Calculated properties

| compound | space group | theory | remark | maximum zone-center phonon frequency (no LO-TO splitting) [cm-1] |
|---|---|---|---|---|
| FeTaGe | P6̄2m, hexagonal | PBEsol | without LO-TO splitting | 316 |
| Au₅Hf | Cmmm, orthorhombic | PBEsol | without LO-TO splitting | 141 |
| Y2SnC | P63/mmc | PBEsol | without LO-TO splitting | 491 |
| Al₂Ru₃Ti | P3̄m1, trigonal | PET-OMat-S (machine-learned potential) | without LO-TO splitting | 317 |